Calculated properties

DFT (r2SCAN) gives Co1 Mg2 Sc6 (Amm2) a PDOS(EF) of scandium 3d orbitals per eV per atom of Sc of 0.94 and a PDOS(EF) of cobalt 3d orbitals per eV per atom of Co of 0.28. DFT (r2SCAN) predicts that Ag2 Cu1 Sc1 (I-4m2) has a PDOS(EF) of scandium 3d orbitals per eV per atom of Sc of 0.79, a PDOS(EF) of copper 3d orbitals per eV per atom of Cu of 0.071 and a PDOS(EF) of silver 4d orbitals per eV per atom of Ag of 0.046. DFT (r2SCAN) predicts that Mn5Ga3Ge2 (Cmcm) has a PDOS(EF) of manganese 3d orbitals per eV per atom of Mn of 0.85, a PDOS(EF) of gallium 4s orbitals per eV per atom of Ga of 0.046, a PDOS(EF) of gallium 4p orbitals per eV per atom of Ga of 0.29, a PDOS(EF) of germanium 4s orbitals per eV per atom of Ge of 0.044 and a PDOS(EF) of germanium 4p orbitals per eV per atom of Ge of 0.25. DFT (r2SCAN) predicts that HfPt12In3 (P4/mmm) has a PDOS(EF) of hafnium 5d orbitals per eV per atom of Hf of 0.18, a PDOS(EF) of platinum 5d orbitals per eV per atom of Pt of 0.75, a PDOS(EF) of indium 5s orbitals per eV per atom of In of 0.11 and a PDOS(EF) of indium 5p orbitals per eV per atom of In of 0.097. r2SCAN+rVV10 gives NbRhTe2 (P21/c) a PDOS(EF) of rhodium 4d orbitals per eV per atom of Rh of 0.43, a PDOS(EF) of niobium 4d orbitals per eV per atom of Nb of 0.44, a PDOS(EF) of tellurium 5s orbitals per eV per atom of Te of 0.006 and a PDOS(EF) of tellurium 5p orbitals per eV per atom of Te of 0.18. DFT (r2SCAN) predicts that SrRhInSn (R3m) has a PDOS(EF) of strontium 4d orbitals per eV per atom of Sr of 0.39, a PDOS(EF) of rhodium 4d orbitals per eV per atom of Rh of 0.58, a PDOS(EF) of indium 5s orbitals per eV per atom of In of 0.068, a PDOS(EF) of indium 5p orbitals per eV per atom of In of 0.43, a PDOS(EF) of tin 5s orbitals per eV per atom of Sn of 0.032 and a PDOS(EF) of tin 5p orbitals per eV per atom of Sn of 0.46. DFT (r2SCAN) gives Al2 Ni1 Pt3 (Cmmm) a PDOS(EF) of nickel 3d orbitals per eV per atom of Ni of 0.89, a PDOS(EF) of platinum 5d orbitals per eV per atom of Pt of 0.27 and a PDOS(EF) of aluminum 3p orbitals per eV per atom of Al of 0.13. DFT (r2SCAN) predicts that Cl6 N1 Sc4 (Pbam) has a PDOS(EF) of scandium 3d orbitals per eV per atom of Sc of 0.94, a PDOS(EF) of nitrogen 2p orbitals per eV per atom of N of 0.054 and a PDOS(EF) of chlorine 3p orbitals per eV per atom of Cl of 0.059. DFT (r2SCAN) predicts that Sc2MgRh4Ga (P4/mmm) has a PDOS(EF) of scandium 3d orbitals per eV per atom of Sc of 0.30, a PDOS(EF) of rhodium 4d orbitals per eV per atom of Rh of 0.22, a PDOS(EF) of gallium 4s orbitals per eV per atom of Ga of 0.031 and a PDOS(EF) of gallium 4p orbitals per eV per atom of Ga of 0.29. DFT (r2SCAN) gives Sc2NiSn (P21/m) a PDOS(EF) of scandium 3d orbitals per eV per atom of Sc of 0.43, a PDOS(EF) of nickel 3d orbitals per eV per atom of Ni of 0.23, a PDOS(EF) of tin 5s orbitals per eV per atom of Sn of 0.009 and a PDOS(EF) of tin 5p orbitals per eV per atom of Sn of 0.13. DFT (r2SCAN) gives Pd7GaGe2 (I4/mmm) a PDOS(EF) of palladium 4d orbitals per eV per atom of Pd of 0.18, a PDOS(EF) of gallium 4s orbitals per eV per atom of Ga of 0.055, a PDOS(EF) of gallium 4p orbitals per eV per atom of Ga of 0.34, a PDOS(EF) of germanium 4s orbitals per eV per atom of Ge of 0.059 and a PDOS(EF) of germanium 4p orbitals per eV per atom of Ge of 0.35. DFT (r2SCAN) gives C2 Ga1 P1 Ti4 (P-6m2) a PDOS(EF) of titanium 3d orbitals per eV per atom of Ti of 0.82, a PDOS(EF) of gallium 4s orbitals per eV per atom of Ga of 0.022, a PDOS(EF) of gallium 4p orbitals per eV per atom of Ga of 0.17, a PDOS(EF) of carbon 2p orbitals per eV per atom of C of 0.055 and a PDOS(EF) of phosphorus 3p orbitals per eV per atom of P of 0.26. DFT (r2SCAN) predicts that Ge1 Ni5 Sc6 (Cmmm) has a PDOS(EF) of scandium 3d orbitals per eV per atom of Sc of 0.54, a PDOS(EF) of nickel 3d orbitals per eV per atom of Ni of 0.55, a PDOS(EF) of germanium 4s orbitals per eV per atom of Ge of 0.026 and a PDOS(EF) of germanium 4p orbitals per eV per atom of Ge of 0.47. r2SCAN+rVV10 gives Ag2 Ge1 Sr1 Te4 (I222) a PDOS(EF) of silver 4d orbitals per eV per atom of Ag of 0.023, a PDOS(EF) of strontium 4d orbitals per eV per atom of Sr of 0.028, a PDOS(EF) of germanium 4s orbitals per eV per atom of Ge of 0.058, a PDOS(EF) of germanium 4p orbitals per eV per atom of Ge of 0.008, a PDOS(EF) of tellurium 5s orbitals per eV per atom of Te of 0.001 and a PDOS(EF) of tellurium 5p orbitals per eV per atom of Te of 0.068. r2SCAN+rVV10 predicts that Sb5 Sr1 (C2/m) has a PDOS(EF) of strontium 4d orbitals per eV per atom of Sr of 0.22, a PDOS(EF) of antimony 5s orbitals per eV per atom of Sb of 0.043 and a PDOS(EF) of antimony 5p orbitals per eV per atom of Sb of 0.34. DFT (r2SCAN) predicts that As1 Ba1 Ge1 Ir2 (I4mm) has a PDOS(EF) of barium 5d orbitals per eV per atom of Ba of 0.55, a PDOS(EF) of iridium 5d orbitals per eV per atom of Ir of 0.32, a PDOS(EF) of germanium 4s orbitals per eV per atom of Ge of 0.025, a PDOS(EF) of germanium 4p orbitals per eV per atom of Ge of 0.27, a PDOS(EF) of arsenic 4s orbitals per eV per atom of As of 0.026 and a PDOS(EF) of arsenic 4p orbitals per eV per atom of As of 0.24. DFT (r2SCAN) predicts that Ti2TaNb5 (I4/mmm) has a PDOS(EF) of titanium 3d orbitals per eV per atom of Ti of 1.42, a PDOS(EF) of tantalum 5d orbitals per eV per atom of Ta of 0.97 and a PDOS(EF) of niobium 4d orbitals per eV per atom of Nb of 1.04. DFT (r2SCAN) predicts that B5 Ni12 Si1 (Immm) has a PDOS(EF) of nickel 3d orbitals per eV per atom of Ni of 0.55, a PDOS(EF) of silicon 3p orbitals per eV per atom of Si of 0.43 and a PDOS(EF) of boron 2p orbitals per eV per atom of B of 0.24. DFT (r2SCAN) predicts that V12RuGa3 (Pmmm) has a PDOS(EF) of vanadium 3d orbitals per eV per atom of V of 1.29, a PDOS(EF) of ruthenium 4d orbitals per eV per atom of Ru of 0.25, a PDOS(EF) of gallium 4s orbitals per eV per atom of Ga of 0.021 and a PDOS(EF) of gallium 4p orbitals per eV per atom of Ga of 0.20. r2SCAN+rVV10 predicts that Cs3Cu2SnBr9 (P-3m1) has a PDOS(EF) of copper 3d orbitals per eV per atom of Cu of 0.89, a PDOS(EF) of tin 5s orbitals per eV per atom of Sn of 0.22, a PDOS(EF) of tin 5p orbitals per eV per atom of Sn of 0.072 and a PDOS(EF) of bromine 4p orbitals per eV per atom of Br of 0.19. DFT (r2SCAN) gives Sc3Ir6Si5 (Pmmn) a PDOS(EF) of scandium 3d orbitals per eV per atom of Sc of 0.54, a PDOS(EF) of iridium 5d orbitals per eV per atom of Ir of 0.28 and a PDOS(EF) of silicon 3p orbitals per eV per atom of Si of 0.22. DFT (r2SCAN) predicts that Ge4 Ir3 Pd1 (Pm) has a PDOS(EF) of iridium 5d orbitals per eV per atom of Ir of 0.35, a PDOS(EF) of palladium 4d orbitals per eV per atom of Pd of 0.12, a PDOS(EF) of germanium 4s orbitals per eV per atom of Ge of 0.031 and a PDOS(EF) of germanium 4p orbitals per eV per atom of Ge of 0.21. DFT (r2SCAN) predicts that Ti5Rh6Au (Immm) has a PDOS(EF) of titanium 3d orbitals per eV per atom of Ti of 0.87, a PDOS(EF) of rhodium 4d orbitals per eV per atom of Rh of 0.40 and a PDOS(EF) of gold 5d orbitals per eV per atom of Au of 0.15. r2SCAN+rVV10 gives K3 La2 S6 Th1 (C2/m) a PDOS(EF) of lanthanum 5d orbitals per eV per atom of La of 0.90, a PDOS(EF) of lanthanum 4f orbitals per eV per atom of La of 0.097, a PDOS(EF) of thorium 6d orbitals per eV per atom of Th of 1.37, a PDOS(EF) of thorium 5f orbitals per eV per atom of Th of 0.35 and a PDOS(EF) of sulfur 3p orbitals per eV per atom of S of 0.074.